{"compound": "HfZrSe₂Te₂", "space_group": "Pm, No. 6", "system": "nanosheet, 2 layers", "method": "DFT-PBE", "remark": "doubtful", "work function [eV]": 4.90}
{"compound": "CaF2-type PtGa₂", "method": "DFT-r2SCAN", "remark": "doubtful", "density of states within about 0.4 eV of the Fermi level [states/eV per atom]": 0.320}
{"compound": "Pt₂Co₂Cu₁₁Ni", "space_group": "I4/mmm, No. 139", "method": "PET-OMat-S (machine-learned potential)", "bulk modulus [GPa]": 165}
{"compound": "cubic perovskite KZnF3", "space_group": "Pm-3m", "system": "Cu substituting for Zn, 1 in 8", "method": "vdW-DF-cx", "net spin moment of the cell [μB]": 1, "largest spin moment on one atom [μB]": 0.680}
{"compound": "AgSn2", "space_group": "Fm-3m", "method": "PET-OMat-S (machine-learned potential)", "formation energy [eV per atom]": 0.03}
{"compound": "Zr₁₀AlGaSn₆", "space_group": "P-31m, No. 162", "system": "substitutional hafnium on the zirconium site (HfZr) (site 2 of 3), 10% Hf", "method": "DFT-PBEsol", "density of states within about 0.4 eV of the Fermi level [states/eV per atom]": 0.599}
{"compound": "InGaAlAs₃", "space_group": "P6₃mc, No. 186", "system": "(10-10) surface, 10.6 Å film", "method": "DFT-r2SCAN", "mean distance to the nearest neighbour [Å]": 2.468, "distance between the film's outermost nuclei [Å]": 9.220, "shortest distance between two atoms [Å]": 2.358}
{"compound": "2H-silicon carbide", "system": "(11-20) surface, 4.6 Å film, hydrogen-capped", "method": "DFT-PBEsol", "surface energy relative to the bulk and H2 molecules [J/m²]": 0.015}
{"compound": "CdMgTe₂", "space_group": "P3m1, No. 156", "system": "substitutional bromine on the tellurium site (BrTe) (next to 1 Cd and 3 Mg), 1 in 18", "method": "DFT-PBE", "lattice constant a [Å]": 4.667, "lattice constant c [Å]": 7.596, "mean distance from the doped site to its 4 nearest neighbours [Å]": 3.071, "change in volume per atom [%]": 1.035}
{"compound": "ZrSnS4", "space_group": "P2/m", "system": "sheet, 2 layers", "method": "PBE+D3(BJ)", "cleavage energy [J/m²]": 0.37}
{"compound": "In4Ga3BAl2Sb10", "space_group": "C2", "method": "DFT (LDA)", "calculated band gap [eV]": 0.00}
{"compound": "titanium monosilicide (TiSi)", "space_group": "Fm-3m, No. 225", "system": "(110) surface, 8.9 Å film", "method": "DFT-PBE", "calculated band gap [eV]": 0.00, "experiment": "bulk TiSi (Pnma): band gap 0 eV (metallic, no gap)"}
{"compound": "silver (Ag)", "system": "(111) slab, about 9 Å thick, with Pd for the outermost Ag", "method": "DFT-PBEsol", "work function [eV]": 5.25}
{"compound": "CeAl3", "space_group": "Pm-3m", "system": "(111) surface, 5.0 Å film", "method": "DFT-r2SCAN", "surface energy [J/m²]": 1.24}
{"compound": "pyrite-type nickel disulfide", "space_group": "Pa-3, No. 205", "system": "substitutional tin on the nickel site (SnNi), 25% Sn", "method": "DFT-PBEsol", "lattice constant a [Å]": 5.746, "mean distance from the doped site to its 6 nearest neighbours [Å]": 2.690, "change in volume per atom [%]": 12.72}
{"compound": "Nb₃S₃TeSe₂", "system": "nanosheet", "method": "DFT-PBEsol", "mean distance to the nearest neighbour [Å]": 2.517, "height between the outermost atoms [Å]": 3.479, "lattice constant a [Å]": 5.870, "mean distance from Se to its 3 nearest neighbours [Å]": 2.597, "mean distance from Te to its 3 nearest neighbours [Å]": 2.800}
{"compound": "Nb₄CoSi", "space_group": "P4/mcc, No. 124", "system": "substitutional aluminum on the silicon site (AlSi), 1 in 4", "method": "DFT-PBEsol", "lattice constant a [Å]": 6.152, "lattice constant c [Å]": 4.974, "mean distance from the doped site to its 10 nearest neighbours [Å]": 2.671, "change in volume per atom [%]": 0.849}
{"compound": "HAlO₂", "space_group": "Pmn2₁, No. 31", "system": "neutral missing hydrogen atom (VH), 32-atom cell, from the pure elements", "method": "SevenNet-l3i5 (machine-learned potential)", "formation energy [eV]": 2.59}
{"compound": "Be₃ZnS₂Se₂", "space_group": "R3m, No. 160", "system": "(11-20) surface, 3.6 Å film", "method": "DFT-PBEsol", "surface energy [J/m²]": 0.36}
{"compound": "Ga₂NAs", "space_group": "R3m, No. 160", "system": "substitutional carbon on the nitrogen site (CN), 1 in 7", "method": "DFT-PBEsol", "lattice constant a [Å]": 3.545, "lattice constant c [Å]": 18.24, "mean distance from the doped site to its 4 nearest neighbours [Å]": 2.045, "change in volume per atom [%]": -0.579}
{"compound": "anatase-type SnO2", "space_group": "I41/amd", "system": "Pd substituting for Sn, 1 in 10", "method": "DFT-r2SCAN", "calculated widest gap near the Fermi level [eV]": 1.684, "calculated gap between filled and empty levels [eV]": 1.684, "experiment": "SnO2 (P42/mnm): band gap 3.7 eV (n-type)"}
{"compound": "zincblende aluminum arsenide", "system": "(110) surface, 6.1 Å film", "method": "DFT-r2SCAN", "calculated band gap [eV]": 0.62, "experiment": "bulk AlAs (cubic, F-43m): band gap 2.16 eV (indirect)"}
{"compound": "InGaAlBSb4", "space_group": "Cm", "system": "(010) surface, 10.7 Å film", "method": "DFT-PBE", "surface energy [J/m²]": 0.25}
{"compound": "half-Heusler lithium zinc nitride", "system": "(110) surface, 5.2 Å film", "method": "RPBE+D3", "remark": "doubtful: it includes the strain energy of another functional's geometry", "surface energy [J/m²]": 1.55}